First-principles data

formula, case, method, result
rutile GeO₂, "Rh_Ge center, charge 0, spin 1/2, about D2h symmetry, nucleus: O with 2 Ge at 1.88 Å and 1 Rh at 1.93 Å, 1.93 Å from the atom with the most spin, mean of 2 alike", PBEsol on HSE06 geometries, ¹⁷O isotropic hyperfine coupling constant -3.30 MHz; anisotropic ¹⁷O hyperfine coupling constant b (A∥ = a + 2b) -15.5 MHz; ¹⁷O NQCC 6.58 MHz; net spin within the atom's Voronoi cell 0.097 electrons
m-ZrO₂, "C_O-Si_Zr associate, charge +3, spin 1/2, on the O site with 3 Zr at a mean 2.09 Å, about C1 symmetry, nucleus: O with 1 C at 1.33 Å and 2 Zr at 2.13 to 2.35 Å, 1.33 Å from the atom with the most spin", HSE06, ¹⁷O isotropic hyperfine coupling constant -17.5 MHz; anisotropic ¹⁷O hyperfine coupling constant b (A∥ = a + 2b) -21.4 MHz; ¹⁷O NQCC -7.32 MHz; quadrupole asymmetry parameter 0.47; net spin within the atom's Voronoi cell 0.125 electrons; atomic s spin population ρ_s (PAW sphere) 0.003 electrons